S2Se2TiZr in P3m1
functional: SevenNet-0+D3(BJ) (machine-learned potential)
frequency of the lowest Γ-point optical mode (negative values denote imaginary frequencies): 27.02 cm⁻¹

Mn3O7Tl2 in P-1
functional: PBE+U
a-axis lattice constant: 7.738 Å
lattice parameter b: 7.745 Å
c-axis length: 7.750 Å

Pb3WO5BrCl in Cmcm, -2% biaxial strain in the (010) plane
functional: r2SCAN meta-GGA
harmonic mean of the directional hole effective masses: 0.778 m_e
ΔE vs. the undeformed cell: 4.791 meV atom⁻¹
⟨σ∥⟩ (tension positive): -1.986 GPa

La5O9Y in Cm, -2.4% biaxial strain in the (010) plane
functional: r2SCAN meta-GGA
calculated smallest direct gap: 4.412 eV

Cu3InO2 in R-3m, -0.8% biaxial strain in the (0001) plane
functional: DFT (PBEsol)
average DOS within approximately ±0.2 eV of the Fermi level: 0.083 states/eV per atom
ΔE vs. the undeformed cell: 0.442 meV atom⁻¹
⟨σ∥⟩ (tension positive): -0.460 GPa

Cu3Ti2V in P3m1
functional: rev-vdW-DF2
average DOS within approximately ±0.2 eV of the Fermi level: 0.886 states/eV per atom

TiSiO4 in Cmmm
functional: SCAN
remark: without LO-TO splitting
maximum zone-center phonon frequency (no LO-TO splitting): 878 cm⁻¹

AuBi2CuFe2 in P-4m2
functional: DFT (PBE)
mass density: 11.67 g/cm3
mean nearest-neighbour distance: 2.721 Å
a-axis lattice constant: 3.852 Å
c-axis length: 7.578 Å
average distance from the Bi site to its 5 nearest neighbors: 2.898 Å